Calculated properties

According to r2SCAN+rVV10, PbSmInBr$_{6}$ (P$\bar{3}$1c, no. 163) has an electron DOS mass m$_{de}$ of 5.2 m_e, an effective density of states in the conduction band at room temperature of 3e+20 cm⁻³, an energy difference between the first and second conduction bands of 0.00 eV, a m$_{h}$* of 1.4 m_e, a density-of-states mass m$_{d}$* for holes of 1.5 m_e and a N$_{V}$ (300 K) of 4.6e+19 cm⁻³.

According to r2SCAN+U, MgMn$_{2}$(PO$_{4}$)$_{2}$ (P$\bar{1}$, no. 2) has an electron DOS mass m$_{de}$ of 0.51 m_e, an effective density of states in the conduction band at room temperature of 9.1e+18 cm⁻³, an energy of the next same-spin conduction band above the lowest conduction band of 0.98 eV, a m$_{h}$* of 16 m_e, a density-of-states mass m$_{d}$* for holes of 14 m_e and a N$_{V}$ (300 K) of 1.3e+21 cm⁻³.

According to r²SCAN, CsNaCd$_{3}$O$_{4}$ (Cm, no. 8) has an electron DOS mass m$_{de}$ of 0.27 m_e, an effective density of states in the conduction band at room temperature of 3.4e+18 cm⁻³, an energy difference between the first and second conduction bands of 3.50 eV, a m$_{h}$* of 3.1 m_e, a density-of-states mass m$_{d}$* for holes of 3.8 m_e and a N$_{V}$ (300 K) of 1.8e+20 cm⁻³.

At the r²SCAN level, Ba3TeO4Cl2 (Amm2) shows an electron DOS mass m$_{de}$ of 2.7 m_e, an effective density of states in the conduction band at room temperature of 1.1e+20 cm⁻³, an energy difference between the first and second conduction bands of 0.66 eV, a m$_{h}$* of 4.8 m_e, a density-of-states mass m$_{d}$* for holes of 6.2 m_e and a N$_{V}$ (300 K) of 3.8e+20 cm⁻³.

According to r²SCAN, Sr$_{2}$IrTaO$_{6}$ (C2/m, no. 12) has an electron DOS mass m$_{de}$ of 1.7 m_e, an effective density of states in the conduction band at room temperature of 5.7e+19 cm⁻³, an energy difference between the first and second conduction bands of 0.17 eV, a m$_{h}$* of 2.2 m_e, a density-of-states mass m$_{d}$* for holes of 7.3 m_e and a N$_{V}$ (300 K) of 5e+20 cm⁻³.

At the r2SCAN+rVV10 level, C$_{10}$H$_{7}$Br$_{2}$NO$_{3}$S (P$\bar{1}$, no. 2) shows an electron DOS mass m$_{de}$ of 6.4 m_e, an effective density of states in the conduction band at room temperature of 4.1e+20 cm⁻³, an energy difference between the first and second conduction bands of 0.02 eV, a m$_{h}$* of 5.6 m_e, a density-of-states mass m$_{d}$* for holes of 7.1 m_e and a N$_{V}$ (300 K) of 4.7e+20 cm⁻³.

At the r²SCAN level, HfZrO$_{4}$ (P2$_{1}$, no. 4) shows an electron DOS mass m$_{de}$ of 7.0 m_e, an effective density of states in the conduction band at room temperature of 4.6e+20 cm⁻³, an energy difference between the first and second conduction bands of 0.00 eV, a m$_{h}$* of 2.2 m_e, a density-of-states mass m$_{d}$* for holes of 2.7 m_e and a N$_{V}$ (300 K) of 1.1e+20 cm⁻³.

At the r²SCAN level, Sr2HfTiO6 (Fm-3m) shows an electron DOS mass m$_{de}$ of 2.5 m_e, an effective density of states in the conduction band at room temperature of 9.9e+19 cm⁻³, an energy difference between the first and second conduction bands of 0.00 eV, a m$_{h}$* of 1.9 m_e, a density-of-states mass m$_{d}$* for holes of 5.6 m_e and a N$_{V}$ (300 K) of 3.3e+20 cm⁻³.

According to r2SCAN+U, PtCrTaO6 (P42nm) has an electron DOS mass m$_{de}$ of 0.90 m_e, an effective density of states in the conduction band at room temperature of 2.2e+19 cm⁻³, an energy of the next same-spin conduction band above the lowest conduction band of 0.32 eV, a m$_{h}$* of 5.8 m_e, a density-of-states mass m$_{d}$* for holes of 8.2 m_e and a N$_{V}$ (300 K) of 5.9e+20 cm⁻³.

According to r2SCAN+U, Na2TlMnO4 (P2/m) has an electron DOS mass m$_{de}$ of 1.7 m_e, an effective density of states in the conduction band at room temperature of 5.4e+19 cm⁻³, an energy of the next same-spin conduction band above the lowest conduction band of 0.81 eV, a m$_{h}$* of 2.2 m_e, a density-of-states mass m$_{d}$* for holes of 8.7 m_e and a N$_{V}$ (300 K) of 6.4e+20 cm⁻³.

According to r²SCAN, Cu$_{5}$O$_{2}$(PO$_{4}$)$_{2}$ (P$\bar{1}$, no. 2) has an electron DOS mass m$_{de}$ of 11 m_e, an effective density of states in the conduction band at room temperature of 9e+20 cm⁻³, an energy of the next same-spin conduction band above the lowest conduction band of 0.17 eV, a m$_{h}$* of 5.5 m_e, a density-of-states mass m$_{d}$* for holes of 6.3 m_e and a N$_{V}$ (300 K) of 3.9e+20 cm⁻³.

At the r2SCAN+U+rVV10 level, CsNiI$_{3}$ (P6$_{3}$/mmc, no. 194) shows an electron DOS mass m$_{de}$ of 5.4 m_e, an effective density of states in the conduction band at room temperature of 3.2e+20 cm⁻³, an energy of the next same-spin conduction band above the lowest conduction band of 0.00 eV, a m$_{h}$* of 1.1 m_e, a density-of-states mass m$_{d}$* for holes of 1.0 m_e and a N$_{V}$ (300 K) of 2.6e+19 cm⁻³.

At the r2SCAN+rVV10 level, Cd$_{4}$MnS$_{5}$ (R3m, no. 160) shows an electron DOS mass m$_{de}$ of 0.20 m_e, an effective density of states in the conduction band at room temperature of 2.2e+18 cm⁻³, an energy of the next same-spin conduction band above the lowest conduction band of 0.92 eV, a m$_{h}$* of 1.9 m_e, a density-of-states mass m$_{d}$* for holes of 3.2 m_e and a N$_{V}$ (300 K) of 1.4e+20 cm⁻³.

According to r²SCAN, Cs$_{2}$MgHF$_{3}$ (Immm, no. 71) has an electron DOS mass m$_{de}$ of 1.1 m_e, an effective density of states in the conduction band at room temperature of 3e+19 cm⁻³, an energy difference between the first and second conduction bands of 0.38 eV, a m$_{h}$* of 2.7 m_e, a density-of-states mass m$_{d}$* for holes of 4.6 m_e and a N$_{V}$ (300 K) of 2.5e+20 cm⁻³.

At the r²SCAN level, Na$_{2}$GaBS$_{4}$ (I$\bar{4}$, no. 82) shows an electron DOS mass m$_{de}$ of 0.63 m_e, an effective density of states in the conduction band at room temperature of 1.2e+19 cm⁻³, an energy difference between the first and second conduction bands of 0.22 eV, a m$_{h}$* of 0.71 m_e, a density-of-states mass m$_{d}$* for holes of 0.71 m_e and a N$_{V}$ (300 K) of 1.5e+19 cm⁻³.

At the r2SCAN+rVV10 level, In(NO$_{3}$)$_{3}$·5H$_{2}$O (C2/c, no. 15) shows an electron DOS mass m$_{de}$ of 16 m_e, an effective density of states in the conduction band at room temperature of 1.7e+21 cm⁻³, an energy difference between the first and second conduction bands of 0.00 eV, a m$_{h}$* of 27 m_e, a density-of-states mass m$_{d}$* for holes of 19 m_e and a N$_{V}$ (300 K) of 2.1e+21 cm⁻³.

At the r2SCAN+U level, NiV$_{2}$O$_{6}$ (C2/m, no. 12) shows an electron DOS mass m$_{de}$ of 11 m_e, an effective density of states in the conduction band at room temperature of 9.1e+20 cm⁻³, an energy of the next same-spin conduction band above the lowest conduction band of 0.00 eV, a m$_{h}$* of 3.8 m_e, a density-of-states mass m$_{d}$* for holes of 6.6 m_e and a N$_{V}$ (300 K) of 4.3e+20 cm⁻³.

According to r2SCAN+rVV10, C$_{2}$H$_{9}$N$_{4}$O$_{4}$PS (P$\bar{1}$, no. 2) has an electron DOS mass m$_{de}$ of 8.5 m_e, an effective density of states in the conduction band at room temperature of 6.3e+20 cm⁻³, an energy difference between the first and second conduction bands of 0.16 eV, a m$_{h}$* of 6.7 m_e, a density-of-states mass m$_{d}$* for holes of 6.4 m_e and a N$_{V}$ (300 K) of 4e+20 cm⁻³.

At the r2SCAN+rVV10 level, K$_{2}$BiSbS$_{4}$ (P2/m, no. 10) shows an electron DOS mass m$_{de}$ of 0.43 m_e, an effective density of states in the conduction band at room temperature of 7.1e+18 cm⁻³, an energy difference between the first and second conduction bands of 1.13 eV, a m$_{h}$* of 1.8 m_e, a density-of-states mass m$_{d}$* for holes of 9.4 m_e and a N$_{V}$ (300 K) of 7.2e+20 cm⁻³.

According to r²SCAN, NaPdIO$_{6}$ (P$\bar{3}$1c, no. 163) has an electron DOS mass m$_{de}$ of 13 m_e, an effective density of states in the conduction band at room temperature of 1.2e+21 cm⁻³, an energy difference between the first and second conduction bands of 0.00 eV, a m$_{h}$* of 5.8 m_e, a density-of-states mass m$_{d}$* for holes of 12 m_e and a N$_{V}$ (300 K) of 9.9e+20 cm⁻³.

At the r2SCAN+rVV10 level, BaYAuTeSe2 (Cmcm) shows an electron DOS mass m$_{de}$ of 1.3 m_e, an effective density of states in the conduction band at room temperature of 3.9e+19 cm⁻³, an energy difference between the first and second conduction bands of 0.03 eV, a m$_{h}$* of 0.53 m_e, a density-of-states mass m$_{d}$* for holes of 1.1 m_e and a N$_{V}$ (300 K) of 3e+19 cm⁻³.

According to r²SCAN, cubic Sr$_{2}$MgMoO$_{6}$ has an electron DOS mass m$_{de}$ of 3.5 m_e, an effective density of states in the conduction band at room temperature of 1.6e+20 cm⁻³, an energy difference between the first and second conduction bands of 0.50 eV, a m$_{h}$* of 2.0 m_e, a density-of-states mass m$_{d}$* for holes of 5.7 m_e and a N$_{V}$ (300 K) of 3.4e+20 cm⁻³.

According to r²SCAN, Na$_{3}$CeSb$_{2}$S$_{6}$ (C2/m, no. 12) has an electron DOS mass m$_{de}$ of 2.7 m_e, an effective density of states in the conduction band at room temperature of 1.1e+20 cm⁻³, an energy of the next same-spin conduction band above the lowest conduction band of 0.08 eV, an absolute energy difference between the majority- and minority-spin conduction band edges of 0.05 eV, a density-of-states mass m$_{d}$* for holes of 23 m_e and a N$_{V}$ (300 K) of 2.9e+21 cm⁻³.

At the r²SCAN level, LaTaRh$_{2}$Sb$_{2}$ (Pmn2$_{1}$, no. 31) shows an electron DOS mass m$_{de}$ of 0.86 m_e, an effective density of states in the conduction band at room temperature of 2e+19 cm⁻³, an energy difference between the first and second conduction bands of 0.00 eV, a m$_{h}$* of 1.5 m_e, a density-of-states mass m$_{d}$* for holes of 2.5 m_e and a N$_{V}$ (300 K) of 1e+20 cm⁻³.